Simulation summary

[LAK on r2SCAN geometries] InGaZnO4 (amorphous), O atom (bonded to 2 Ga and 2 Zn; to 2 Ga and 1 Zn without the defect; 3.80 Å from the defect) at interstitial H (charge +1; as a hydroxyl; nearest metals Zn at 2.3 Å, Zn at 2.6 Å, Zn at 2.6 Å, Zn at 2.7 Å and Ga at 2.8 Å) (remark: such values missed their lab check; a learned potential made the glass): electric quadrupole coupling constant C_Q of the O-17 nucleus = 1.53 MHz